NaScCl4 (space group Pbcn), mobile electrons; HSE06+SOC (remark: The electrons are so heavy that they may hop rather than move in bands, which the calculation assumes); Seebeck coefficient at 600 K and a carrier concentration of 1e+18 cm⁻³ -802 μV K⁻¹; Seebeck coefficient at 600 K and a carrier concentration of 1e+19 cm⁻³ -604 μV K⁻¹; Seebeck coefficient at 600 K and a carrier concentration of 1e+20 cm⁻³ -405 μV K⁻¹; Seebeck coefficient at 600 K and a carrier concentration of 1e+21 cm⁻³ -204 μV K⁻¹
Lu(SeO3)F (space group P21/m), p-type conduction; HSE06+SOC; Seebeck coefficient at 600 K and a carrier concentration of 1e+18 cm⁻³ 755 μV K⁻¹; Seebeck coefficient at 600 K and a carrier concentration of 1e+19 cm⁻³ 557 μV K⁻¹; Seebeck coefficient at 600 K and a carrier concentration of 1e+20 cm⁻³ 359 μV K⁻¹; Seebeck coefficient at 600 K and a carrier concentration of 1e+21 cm⁻³ 164 μV K⁻¹
Al4Sb3As (space group P-43m), holes; HSE06+SOC; Seebeck coefficient at 600 K and a carrier concentration of 1e+18 cm⁻³ 541 μV K⁻¹; Seebeck coefficient at 600 K and a carrier concentration of 1e+19 cm⁻³ 345 μV K⁻¹; Seebeck coefficient at 600 K and a carrier concentration of 1e+20 cm⁻³ 168 μV K⁻¹; Seebeck coefficient at 600 K and a carrier concentration of 1e+21 cm⁻³ 63 μV K⁻¹
BaZnF4 (space group Cmc21), mobile electrons; r2SCAN+SOC; Seebeck coefficient at 600 K and a carrier concentration of 1e+18 cm⁻³ -502 μV K⁻¹; Seebeck coefficient at 600 K and a carrier concentration of 1e+19 cm⁻³ -306 μV K⁻¹; Seebeck coefficient at 600 K and a carrier concentration of 1e+20 cm⁻³ -130 μV K⁻¹